DFT results

compound, symmetry, theory, result
rhombohedral ScRbO₂, R3̄m, HSE06, calculated least direct gap 5.32 eV
rhombohedral MgLiH₃, R3c, HSE06, calculated least direct gap 5.45 eV
CaSb2Te4, R-3m, HSE06+D3, calculated least direct gap 0.66 eV; calculated band gap with spin-orbit coupling 0.20 eV; density 6.16 g/cm³; energy above competing phases 47 meV/atom
Ba2TiSnO6, Fm-3m, HSE06, calculated least direct gap 4.53 eV
Ca2GeS4, Pnma, HSE06, calculated least direct gap 3.73 eV
orthorhombic Rh₂CaO₄, Pnma, PBE0, calculated least direct gap 3.58 eV; density 6.86 g/cm³
monoclinic MgTe₃O₈, C2/c, HSE06, calculated least direct gap 3.89 eV; calculated band gap with spin-orbit coupling 3.78 eV; density 5.91 g/cm³; energy above competing phases 66 meV/atom
monoclinic ordered Mg₀.₈Zn₀.₂O, C2/m, HSE06, calculated least direct gap 5.76 eV